First-principles data

SnGeSi [P-3m1] by HSEsol -> density of states within about 0.4 eV of the Fermi level 0.173 states/eV per atom
L12 Pt3Sn [Pm-3m], Mo(Sn) defect, sublattice concentration 1/8 by HSEsol -> density of states within about 0.4 eV of the Fermi level 0.275 states/eV per atom, spin polarisation near the Fermi level 12.22 %, net spin moment of the cell 2.085 μB, largest spin moment on one atom 1.487 μB
Y2Ir3PtSi4 [P-4m2], V(Y)^{0} defect, supercell of 30 atoms by HSE06 -> density of states within about 0.4 eV of the Fermi level 0.387 states/eV per atom
MnP-type tungsten monophosphide, Pb(W) defect, sublattice concentration 1/16 by PBEsol -> density of states within about 0.4 eV of the Fermi level 0.509 states/eV per atom